At the MEAM (force field) level, Fe3CoNi8 in P2/m shows a Voigt–Reuss–Hill shear modulus of 93.18 GPa and a modulus of elasticity (Hill average) of 240.2 GPa. According to PET-MAD-S 1.6 (machine-learned potential), Sr2AsH in P4/mmm has a Voigt–Reuss–Hill shear modulus of 28.27 GPa, a modulus of elasticity (Hill average) of 68.00 GPa, a second-order elastic constant C11 of 80.54 GPa, a second-order elastic constant C12 of 27.35 GPa, a second-order elastic constant C13 of 8.23 GPa and a second-order elastic constant C33 of 94.43 GPa. According to MACE-MPA-0 (machine-learned potential), VW4C5 in P-6m2 has a Voigt–Reuss–Hill shear modulus of 236.4 GPa, a modulus of elasticity (Hill average) of 605.6 GPa, a second-order elastic constant C11 of 777.3 GPa, a second-order elastic constant C12 of 290.4 GPa, a second-order elastic constant C13 of 278.9 GPa and a second-order elastic constant C33 of 899.6 GPa. According to SevenNet-0 (machine-learned potential), Ba2ZrNbO6 in P4/mmm has a Voigt–Reuss–Hill shear modulus of 73.15 GPa, a modulus of elasticity (Hill average) of 188.7 GPa, a Poisson's ratio (Hill) of 0.289, an aggregate compressional wave velocity VP of 6.314 km s⁻¹, a transverse acoustic velocity vT in polycrystalline form of 3.437 km s⁻¹ and a Debye temperature (elastic) of 464.1 K. According to MACE-MPA-0 (machine-learned potential), ScInAlN3 in P3m1 has a Voigt–Reuss–Hill shear modulus of 109.4 GPa, a modulus of elasticity (Hill average) of 278.7 GPa, a second-order elastic constant C11 of 376.1 GPa, a second-order elastic constant C12 of 145.2 GPa, a second-order elastic constant C13 of 102.0 GPa and a second-order elastic constant C33 of 395.1 GPa. According to PET-OMat-S+D3(BJ) (machine-learned potential), Ga6Se5S in Cm has a Voigt–Reuss–Hill shear modulus of 19.49 GPa and a modulus of elasticity (Hill average) of 48.68 GPa. At the MACE-MPA-0 (machine-learned potential) level, B1 aluminum nitride shows a Voigt–Reuss–Hill shear modulus of 222.4 GPa, a modulus of elasticity (Hill average) of 514.0 GPa, a second-order elastic constant C11 of 445.2 GPa, a second-order elastic constant C12 of 150.5 GPa and a second-order elastic constant C44 of 293.1 GPa. When AlN (P63mc) is measured, the shear modulus is 137 GPa (ceramic, 298 K, hot-pressed) and the Young's modulus is 350 GPa (typical value). According to PET-MAD-S 1.6 (machine-learned potential), Al4NP3 in R3m has a Voigt–Reuss–Hill shear modulus of 51.43 GPa, a modulus of elasticity (Hill average) of 131.1 GPa, a second-order elastic constant C11 of 158.7 GPa, a second-order elastic constant C12 of 68.52 GPa, a second-order elastic constant C13 of 49.26 GPa and a second-order elastic constant C33 of 223.2 GPa.